Simulation summary

Ba2PtIn in Cm was studied in r²SCAN+rVV10, where its states at Fermi level with spin-orbit coupling equals 0.88 per eV per atom. CaSn2P2 in R-3m was studied in r²SCAN+rVV10, where its states at Fermi level with spin-orbit coupling equals 0.08 per eV per atom. Within r2SCAN, Ba3Mn2WO9 in P-3m1 is found to have a states at Fermi level with spin-orbit coupling of 0.03 per eV per atom. Within r2SCAN, TiTaO4 in Cmmm is found to have a states at Fermi level with spin-orbit coupling of 0.37 per eV per atom and a cohesive energy with spin-orbit coupling of 7.04 eV/atom.